Simulation summary

With r2SCAN+U, we obtain for monoclinic F2 Fe2 O1 in C2/c a mean Bader basin volume (Fe) of 10.1 Å³, a mean Bader basin volume (O) of 13.3 Å³ and a mean Bader basin volume (F) of 12.5 Å³.

With r2SCAN+U, we obtain for monoclinic Co1 H1 Li1 O5 S1 in P21/c a mean Bader basin volume (Li) of 3.1 Å³, a mean Bader basin volume (Co) of 9.6 Å³, a mean Bader basin volume (H) of 1.8 Å³, a mean Bader basin volume (S) of 3.4 Å³ and a mean Bader basin volume (O) of 14.4 Å³.

Calculations on Sr3CuAg2 in Pnma with r2SCAN meta-GGA yield a mean Bader basin volume (Sr) of 24.1 Å³, a mean Bader basin volume (Cu) of 26.7 Å³ and a mean Bader basin volume (Ag) of 43.3 Å³.

Calculations on tetragonal Ca2 Ge4 Pd1 Pt3 in P-4m2 with r2SCAN meta-GGA yield a mean Bader basin volume (Ca) of 13.7 Å³, a mean Bader basin volume (Pd) of 19.9 Å³, a mean Bader basin volume (Pt) of 24.8 Å³ and a mean Bader basin volume (Ge) of 16.5 Å³.

With r2SCAN meta-GGA, we obtain for cubic Laves phase YAl2 a mean Bader basin volume (Y) of 17.1 Å³ and a mean Bader basin volume (Al) of 21.7 Å³.

Calculations on monoclinic SmAg(C2O4)(SO4)·2H2O in P21/c with r2SCAN+rVV10 yield a mean Bader basin volume (Ag) of 21.2 Å³, a mean Bader basin volume (Sm) of 14.4 Å³, a mean Bader basin volume (H) of 1.7 Å³, a mean Bader basin volume (C) of 4.3 Å³, a mean Bader basin volume (S) of 3.4 Å³ and a mean Bader basin volume (O) of 14.3 Å³.

Calculations on orthorhombic As1 La2 Ni8 in Amm2 with r2SCAN meta-GGA yield a mean Bader basin volume (La) of 19.6 Å³, a mean Bader basin volume (Ni) of 13.4 Å³ and a mean Bader basin volume (As) of 17.7 Å³.

With r2SCAN+rVV10, we obtain for Ag6TiCl12 in R-3 a mean Bader basin volume (Ag) of 18.9 Å³, a mean Bader basin volume (Ti) of 8.3 Å³ and a mean Bader basin volume (Cl) of 26.0 Å³.

With r2SCAN+rVV10, we obtain for triclinic C20H22F4I2N4O2 in P-1 a mean Bader basin volume (C) of 8.4 Å³, a mean Bader basin volume (H) of 6.0 Å³, a mean Bader basin volume (O) of 16.8 Å³, a mean Bader basin volume (N) of 14.5 Å³, a mean Bader basin volume (I) of 45.0 Å³ and a mean Bader basin volume (F) of 15.0 Å³.

With r2SCAN meta-GGA, we obtain for IrPdIn2 in P4/mmm a mean Bader basin volume (Ir) of 20.1 Å³, a mean Bader basin volume (Pd) of 18.3 Å³ and a mean Bader basin volume (In) of 15.0 Å³.

Calculations on Fr2NiBr5 in I4mm with r2SCAN+U+rVV10 yield a mean Bader basin volume (Fr) of 41.5 Å³, a mean Bader basin volume (Ni) of 12.1 Å³ and a mean Bader basin volume (Br) of 37.0 Å³.

With r2SCAN meta-GGA, we obtain for monoclinic Ir2 La4 Zn1 in Cm a mean Bader basin volume (La) of 26.9 Å³, a mean Bader basin volume (Ir) of 31.9 Å³ and a mean Bader basin volume (Zn) of 30.3 Å³.

Calculations on EuSnP in P4/nmm with r2SCAN+rVV10 yield a mean Bader basin volume (Eu) of 20.0 Å³, a mean Bader basin volume (Sn) of 27.7 Å³ and a mean Bader basin volume (P) of 30.4 Å³.

With r2SCAN meta-GGA, we obtain for orthorhombic Ca2 Ni3 Si2 in Pmma a mean Bader basin volume (Ca) of 14.3 Å³, a mean Bader basin volume (Ni) of 15.5 Å³ and a mean Bader basin volume (Si) of 22.6 Å³.

Calculations on tetragonal Cu1 Li2 Se4 Ta1 in P-42m with r2SCAN+rVV10 yield a mean Bader basin volume (Li) of 3.9 Å³, a mean Bader basin volume (Cu) of 15.1 Å³, a mean Bader basin volume (Ta) of 15.6 Å³ and a mean Bader basin volume (Se) of 42.7 Å³.

With r2SCAN meta-GGA, we obtain for tetragonal Cu3 Sc2 Y1 in P4/mmm a mean Bader basin volume (Y) of 16.6 Å³, a mean Bader basin volume (Sc) of 11.7 Å³ and a mean Bader basin volume (Cu) of 23.0 Å³.

Calculations on ThCr2Si2-type LaCo2Si2 in I4/mmm with r2SCAN meta-GGA yield a mean Bader basin volume (La) of 20.1 Å³, a mean Bader basin volume (Co) of 14.1 Å³ and a mean Bader basin volume (Si) of 16.4 Å³.

With r2SCAN+rVV10, we obtain for orthorhombic Ge1 Ni1 S3 in Amm2 a mean Bader basin volume (Ni) of 14.6 Å³, a mean Bader basin volume (Ge) of 13.4 Å³ and a mean Bader basin volume (S) of 27.7 Å³.

With r2SCAN meta-GGA, we obtain for monoclinic N4 Na2 Np1 U1 in P2/m a mean Bader basin volume (Na) of 9.1 Å³, a mean Bader basin volume (U) of 16.4 Å³, a mean Bader basin volume (Np) of 17.4 Å³ and a mean Bader basin volume (N) of 16.9 Å³.

Calculations on monoclinic Ag1 Si2 Sr2 in C2/m with r2SCAN meta-GGA yield a mean Bader basin volume (Sr) of 20.4 Å³, a mean Bader basin volume (Ag) of 26.9 Å³ and a mean Bader basin volume (Si) of 31.4 Å³.

Calculations on monoclinic Fe1 Ga4 Y1 in P21/m with r2SCAN meta-GGA yield a mean Bader basin volume (Y) of 15.7 Å³, a mean Bader basin volume (Fe) of 14.3 Å³ and a mean Bader basin volume (Ga) of 18.4 Å³.

With r2SCAN meta-GGA, we obtain for Mn2Pd3Ag in P4/mmm a mean Bader basin volume (Mn) of 11.2 Å³, a mean Bader basin volume (Pd) of 17.5 Å³ and a mean Bader basin volume (Ag) of 16.2 Å³.

With r2SCAN meta-GGA, we obtain for trigonal F6 Ga1 In1 Sr1 in P312 a mean Bader basin volume (Sr) of 18.0 Å³, a mean Bader basin volume (In) of 31.4 Å³, a mean Bader basin volume (Ga) of 6.5 Å³ and a mean Bader basin volume (F) of 17.1 Å³.

With r2SCAN meta-GGA, we obtain for monoclinic Ac2 Mg1 S6 Sn1 in P21/c a mean Bader basin volume (Mg) of 5.7 Å³, a mean Bader basin volume (Ac) of 24.1 Å³, a mean Bader basin volume (Sn) of 14.2 Å³ and a mean Bader basin volume (S) of 28.6 Å³.